{"compound": "α-gallium(III) nitride", "system": "In_Ga-Cd_Ga pair, charge 0, spin 1/2, about Cs symmetry, nucleus: Ga with 4 N at 1.89 to 1.95 Å, 3.91 Å from the atom with the most spin, mean of 2 alike", "method": "r²SCAN on HSE06 geometries", "⁶⁹Ga quadrupole coupling constant [MHz]": -9.14, "integrated spin magnetization in the atom's Voronoi volume [electrons]": -0.002}
{"compound": "beta-gallia", "space_group": "#12", "system": "Si_Ga-Mg_Ga pair, charge +1, spin 1/2, on the Ga site with 4 O at a mean 1.84 Å and the Ga site with 6 O at a mean 2.00 Å, about C1 symmetry, nucleus: Ga with 6 O at 1.94 to 2.09 Å, 2.09 Å from the atom with the most spin", "method": "DD-PBE0 on HSE06 geometries", "⁶⁹Ga quadrupole coupling constant [MHz]": 20.0, "integrated spin magnetization in the atom's Voronoi volume [electrons]": -0.006}